Simulation summary

Crystal; Case; Method; Remark; Bader charge of the kicked Ge (before the kick) [e]; Mean Bader charge of the Ge bonded to it (before the kick) [e]; Mean Bader charge of the Si bonded to it (before the kick) [e]
dimerized Si0.5Ge0.5(100) (2×1) precovered with one H per dimer atom and loaded with an additional 1.6 HF per nm²; recoil ejection of GeH2 from the surface, kick along the outward normal to the group GeH2 as a whole, which has 1 Ge-Ge and 1 Ge-Si bonds to the surface and whose Ge lies 1.34 Å below the highest atom, 1.22 nm² cell at 0 K; r2SCAN meta-GGA; Bader's method divides the host's own bonds unreliably; 0.47; -0.12; 0.09